Computed values

crystal, symmetry, case, functional, remark, result
"Kr–Au pair (neutral atoms, isolated)", -, "lowest-lying state found, classical elastic scattering, repulsive part of the interaction, vs. relative kinetic energy", scalar-relativistic Hartree-Fock, not checked against measurements, transport cross section at 100 eV 5.15 Å²; transport cross section at 300 eV 3.34 Å²; transport cross section at 1000 eV 1.92 Å²; transport cross section at 3000 eV 1.05 Å²
cyclo[CCHCHCHCHCHCHCH] on Al-terminated θ-CuAl2(001), -, -, optB88-vdW//rev-vdW-DF2, the same calculation in rev-vdW-DF2 missed its lab check, energy of formation from CH4(g) and H2(g) 8.78 eV
wurtzite zinc monoxide, -, "oxygen vacancies, q = +2, defect density 1×10²⁰ cm⁻³, without phonon-carrier scattering", PBEsol (partly with r2SCAN force constants) + T-matrix and Boltzmann transport, the same calculation in r2SCAN missed its lab check on dopants that give free carriers; the defect's scattering is probably a little low; a lower structure may have been missed; this charge state may not be the stable one, "κL (⊥ c, 300 K) 25.7 W m⁻¹ K⁻¹; lattice contribution to the thermal conductivity in the c direction at 300 K 28.4 W m⁻¹ K⁻¹"
gaseous MoCpH(CO), -, name: carbonyl(cyclopentadienyl)hydridomolybdenum, binary-encounter-Bethe (BEB) theory on Hartree-Fock orbitals with an ωB97M-V threshold, not checked against measurements; Hartree-Fock's electronic state may differ from DFT's, total ionization cross section at an incident electron energy of 50 eV 18.9 Å²; total ionization cross section at an incident electron energy of 70 eV 19.9 Å²; total ionization cross section at an incident electron energy of 100 eV 19.4 Å²; total ionization cross section at an incident electron energy of 200 eV 15.5 Å²; total ionization cross section at an incident electron energy of 500 eV 9.13 Å²; total ionization cross section at an incident electron energy of 1000 eV 5.55 Å²
non-crystalline InGaZnO4 formed by cooling at 3 kelvin per picosecond, -, "O atom (bonded to 1 Ga and 3 Zn; 2.58 Å from the defect) at interstitial H (charge -1; as H on metal; nearest metals Zn at 1.8 Å, In at 2.0 Å, In at 2.4 Å, Ga at 2.7 Å and Ga at 2.7 Å)", r2SCAN meta-GGA, "not checked against measurements; a learned potential made the glass; usually not the lowest form at this charge; without the cell's charged background, about 0.2 eV higher per unit of positive charge; with the core hole its sign may differ", "initial-state chemical shift of the O 1s binding energy from its mean in the defect-free film 0.21 eV; O 1s binding energy shift in the initial-state approximation, relative to the same atom without the defect -0.21 eV"
bare Cu(100), -, "ordered monolayer of the phosphonic acid C6H7O3P (R-PO(OH)2 → RPO3* + H2, R = phenyl), 3.94 molecules per nm², 2 per cell", rev-vdW-DF2, -, mean molecule–substrate bond count 4 per molecule; average length of the bonds between the molecule's oxygen and surface copper 1.97 Å
iridium, Fm-3m, "(132) surface plane, stepped surface with (111) terraces, unreconstructed", LDA on rescaled PBEsol geometries, not checked against measurements, surface formation energy 3.5 J/m^2
low quartz (silicon(IV) oxide), -, "Fe_i, ground-state configuration in each charge state", r2SCAN meta-GGA, the supercell may bias an open shell's anisotropy; not checked against measurements, "lowest principal elastic dipole moment at charge +2 and EF = Ev (positive sign: defect expands the lattice) -1.2 eV; elastic dipole P_mid (intermediate eigenvalue, positive for outward expansion of the crystal), charge +2, EF = VBM -0.5 eV; largest eigenvalue of the defect force-dipole tensor at charge +2, with the Fermi level at the valence band edge (positive when the defect expands the lattice) 4.7 eV"
pristine NiAl(110), -, "reaction MoO2Cl2 → MoOCl2* + O*, 0.92 nm² surface unit cell", rev-vdW-DF2//r2SCAN+rVV10, r2SCAN+rVV10 missed its lab check on barriers; a structure isn't fully relaxed; other bonds change too, activation energy from the adsorbed state 0.74 eV
non-crystalline In–Ga–Zn oxide with [In]:[Ga]:[Zn] = 2:1:2, -, "O atom (neighbours Zn at 1.97 Å (which has 4 O), In at 2.13 Å (6 O), Zn at 2.13 Å (4 O), In at 2.15 Å (5 O); 2.89 Å from the defect) at an O vacancy (charge +2; the missing O was bonded to 2 Ga and 1 Zn; nearest metals Zn at 2.1 Å, Ga at 2.3 Å, Ga at 2.8 Å, Zn at 3.1 Å and In at 3.1 Å), broadening of 1 eV, energy axis shifted so the ZnO peak matches experiment", LAK with a full core hole on r2SCAN geometries, such values missed their lab check; a learned potential made the glass, O K-edge absorption threshold (taken at a cross-section of 0.25 Mb) 531.63 eV; O K-edge XAS centroid (528–548 eV) 538.41 eV; O K-edge XAS peak position (1st of 2 peaks) 533.9 eV; O K-edge photoabsorption peak location (no. 2 of 2) 537.9 eV
monoclinic (P21/c) HfO2 with Ce on 6.25% of the cation sites, -, "clamped to the polar phase's (001) plane at 0% biaxial strain, in its own lowest orientation, one quasi-random Hf30Ce2O64 cell", r2SCAN+rVV10, -, density 10.012 g/cm3; effective polar phonon wavenumber 339 1/cm
amorphous In-Ga-Zn oxide (In:Ga:Zn = 4:2:3), -, "O atom (neighbours Ga at 1.79 Å (which has 4 O), Zn at 2.03 Å (4 O), In at 2.06 Å (5 O); 2.32 Å from the defect) at an O vacancy (charge +2; the missing O was bonded to 2 In, 1 Ga and 1 Zn; nearest metals Ga at 2.1 Å, In at 2.4 Å, In at 2.5 Å, Zn at 2.7 Å and In at 3.0 Å)", HSE06 ΔSCF on r2SCAN geometries, "not checked against measurements; a learned potential made the glass; without the cell's charged background, about 0.2 eV higher per unit of positive charge", ΔBE(O 1s) relative to the O mean in the defect-free film 0.39 eV
gas-phase dissociative ionization e⁻ + Sn(nBu)Cl3 → SnCl3⁺ + nBu + 2 e⁻, -, -, PBE0-D3(BJ)//ωB97X-D3(BJ), not checked against measurements, thermodynamic energy threshold E_thr at 0 K 11.43 eV
"Sn–Ir pair (neutral atoms, isolated)", -, "lowest state found, V(r)/(Z_1Z_2e²/4πε_0r)", scalar-relativistic r2SCAN, not checked against measurements, V(r)/[Z₁Z₂e²/(4πε₀r)] at a separation of 0.9 Å 0.00776; V(r)/[Z₁Z₂e²/(4πε₀r)] at a separation of 1 Å 0.00545
gaseous BMe2(NH2), -, -, PBE0-D3(BJ), -, "dipole moment of the molecule, μ 1.19 D; highest occupied molecular orbital (HOMO) energy -8.09 eV; theoretical HOMO–LUMO gap 7.84 eV; zero-point vibrational correction 275.5 kJ/mol; S°_298 307 J/(mol K); harmonic wavenumber of the strongest infrared band 553 1/cm"
Si vacancy on Pt-terminated I4/mmm Pt2Si(101), -, "most stable termination, unreconstructed", r2SCAN meta-GGA, not checked against measurements; this ideal face wouldn't be stable in equilibrium, "effective formation energy (stoichiometric bulk reference, 300 °C) 1.84 eV"
SiH4 on clean Mo(110), -, "adsorbed as the whole molecule, 0.89 per square nanometre", rev-vdW-DF2, "the same calculation in r2SCAN+rVV10 missed its lab check; partly dissociated, with a bond stretched by over 18%; at best metastable, as a reacted form is lower in r2SCAN+rVV10", adsorbate binding energy Eb (more negative = stronger binding) -2.45 eV
Sm-type elemental lithium, -, "J ∥ [-12-10] on (10-10), single crystal, Fuchs-Sondheimer-type diffuse surfaces with p = 0", r2SCAN + a Boltzmann size-effect model, -, electrical resistivity as a 5 nm thin film at 295 K 16.4 micro-ohm cm; electrical resistivity as a 10 nm thin film at 295 K 13.1 micro-ohm cm; electrical resistivity as a 20 nm thin film at 295 K 11.3 micro-ohm cm
amorphous In-Ga-Zn oxide (In:Ga:Zn = 1:3:6), -, "In atom (neighbours O at 2.07, 2.10, 2.21, 2.21 and 2.21 Å; nearest metal Ga at 3.01 Å; 4.43 Å from the defect) at an O vacancy (charge +1; the missing O was bonded to 1 Ga and 3 Zn; nearest metals Zn at 1.7 Å, Zn at 1.7 Å, Zn at 2.5 Å, Ga at 2.8 Å and Zn at 3.1 Å)", LAK on r2SCAN geometries, a learned potential made the glass; this form is never the stable one in HSE06, l = 0 component of the spin population in the atom's PAW augmentation sphere 0.001 electrons; p component of the local spin magnetization in the PAW sphere -0.001 electrons; atomic d spin population ρd within the PAW radius 0.000 electrons
β-Si3N4(0001) with 6.0 OH/nm² and 6.0 NH/nm², -, "reaction Mo(cht)(CO)3 → Mo(cht)(CO)2* + CO (Mo(cht)(CO)3 = tricarbonyl(cycloheptatriene)molybdenum), 1.50 nm² surface unit cell", rev-vdW-DF2//r2SCAN+rVV10, r2SCAN+rVV10 missed its lab check on barriers; a higher saddle may lie on the way; the slab has a lower form, activation energy from the adsorbed state 1.55 eV; energy of the transition state with respect to the separated reactants 0.89 eV
4H-SiC, P63mc, "Al on Si's site next to interstitial O, 4H polytype, charge 0, spin 1/2, on the quasi-cubic site of Si, about Cs symmetry, nucleus: O with 1 C at 1.37 Å, 1 Si at 1.67 Å and 1 Al at 1.86 Å, part of the defect, 1.37 Å from the atom with the most spin", HSE06 hybrid DFT, -, Fermi contact hyperfine coupling a_iso of ¹⁷O -17.7 MHz; A_dip(¹⁷O) (A∥ = A_iso + 2A_dip) -14.8 MHz; e²qQ/h for ¹⁷O 8.15 MHz; EFG asymmetry parameter η 0.79; Voronoi atomic spin population ρ 0.081 electrons; local s-channel spin population (PAW-sphere projection) 0.002 electrons
amorphous MgAl2O4 with one added Al atom, -, "charge +1 e, most stable site in each amorphous cell, cell-averaged", r2SCAN meta-GGA, this method missed its lab check; a learned potential made the glass, nearest-neighbour distance from Al 1.85 Å
alpha-Al2O3, R-3c, "Zn on Al's site, charge 0, spin 1/2, about C1 symmetry, nucleus: O with 3 Al at 1.83 to 1.94 Å and 1 Zn at 2.12 Å, 2.6 Å from the atom with the most spin", r2SCAN on HSE06 geometries, -, e²qQ/h for ¹⁷O 1.54 MHz; Voronoi atomic spin population ρ 0.042 electrons
Pb at the Σ9 (221)[1-10] symmetric tilt grain boundary in fcc Au, -, "substituting for Au 1.8 Å from the boundary plane, one solute atom per 0.77 nm²", r2SCAN meta-GGA, this method missed its lab check, E_seg relative to a substitutional site in bulk Au (negative if bound) -0.34 eV
amorphous TiO2 with 4.1×10¹⁴ OH/cm², -, "reaction Mo(cht)(CO)3 → Mo(cht)(CO)2* + CO (Mo(cht)(CO)3 = tricarbonyl(cycloheptatriene)molybdenum), 10 Pa gas pressure, 1.46 nm² cell", transition-state theory on HSE06-D3(BJ)//r2SCAN+rVV10, r2SCAN+rVV10 missed its lab check on sticking probabilities; one patch of a glass that a learned potential made; with estimated vibrations, "log10 of the site-normalized net reaction rate in s⁻¹ at 150 °C, with competing channels neglected -8.4; log10 of the site-normalized net reaction rate in s⁻¹ at 250 °C, with competing channels neglected -7.0; log10 of the site-normalized net reaction rate in s⁻¹ at 350 °C, with competing channels neglected -6.2; log10 of the site-normalized net reaction rate in s⁻¹ at 450 °C, with competing channels neglected -5.5"
monoclinic HfO2, P21/c, "Mo on Hf's site, charge +1, spin 1/2, about C1 symmetry, nucleus: Hf with 7 O at 2.04 to 2.23 Å, 3.41 Å from the atom with the most spin", HSE06 hybrid DFT, hardly checked against measurements for such a metal; the isotropic part lacks core polarization, smallest-magnitude principal value of the ¹⁷⁷Hf hyperfine tensor 22.0 MHz; ¹⁷⁷Hf HFC principal value Aii (second largest in magnitude) 22.6 MHz; hafnium-177 hyperfine interaction tensor eigenvalue farthest from zero 25.8 MHz
reaction MoF6(g) + 7 SiH2Cl2(g) → MoSi2(s) + 7/2 SiCl4(g) + 3/2 SiF4(g) + 7 H2(g), -, -, rev-vdW-DF2, "this method missed its lab check, putting depositions too far uphill", reaction energy from total electronic energies -8.02 eV; Gibbs free energy change at 200 °C for gaseous reactants and products each at 1 bar -9.56 eV; Gibbs free energy change at 300 °C for gaseous reactants and products each at 1 bar -9.82 eV; Gibbs free energy change at 400 °C for gaseous reactants and products each at 1 bar -10.10 eV
surface-bound Al(C2H5)2Cl on aluminum-terminated Al3Ta(110), -, -, rev-vdW-DF2, "some starts fell apart, so it may be short-lived", "adsorption zero-point energy difference, adsorbed minus free state 0 eV; q_ads (Bader) -0.95 e; ΔΦ (after minus before adsorption) at one adsorbate per 1.4 nm² 0.01 eV; largest harmonic frequency of the adsorbed species 2983 1/cm"
SH⁻ formation from SiCl(SH) by gas-phase DEA with loss of neutral SiCl, -, -, r2SCAN-D4//ωB97X-D3(BJ), not checked against measurements, thermodynamic energy threshold E_thr at 0 K 1.40 eV
"clean W(110) vs. a-Si3N4, σ(NH2) = 4.3 nm⁻², σ(NH) = 4.3 nm⁻²", -, "initial uptake of tetrakis(dimethylamido)hafnium after the inhibitor C6H6 (100 Pa; a layer with a one-molecule gap in each cell wherever it stays), gas-phase precursor at a pressure of 10 Pa", transition-state theory on optB88-vdW//r2SCAN+rVV10 (no better than guessing on published processes), "r2SCAN+rVV10 missed its lab check on sticking probabilities; first steps on ideal surfaces, not a film's selectivity; one patch of a glass that a learned potential made; the slab has a lower form; this approach missed its lab check on selectivity; uptake on W(110) is rough", log10 of the W(110)/Si3N4 uptake rate ratio at 150 °C -2.0; log10 of the W(110)/Si3N4 uptake rate ratio at 250 °C -2.0; log10 of the W(110)/Si3N4 uptake rate ratio at 350 °C -1.7
aqueous cleavage of the Si-Sb bond of SiH2(OH)-SbH2 (a cluster model of antimony-doped silicon) by F⁻, -, "3 additional explicit H₂O, etchant at 1 mol L⁻¹, associative reaction path", PBE0-D3(BJ)/SMD//B3LYP-D4, this method missed its lab check, activation free energy at 25 °C (largest rise from the reactants or any earlier minimum) 46.7 kJ/mol; log10 of the reaction rate per bond in 1/s from the Eyring equation at 25 °C with 1 M etchant 4.6
non-crystalline In–Ga–Zn oxide with [In]:[Ga]:[Zn] = 3:2:1, -, "In atom (bonded to 5 O at 2.07 to 2.18 Å) (the lower in coupling of 2 such), non-defective cell, melt-quench realization 1", HSE06 on r2SCAN geometries, "such values missed their lab check, which had only other elements; a learned potential made the glass", ¹¹⁵In nuclear quadrupole coupling constant (C_Q) 186 MHz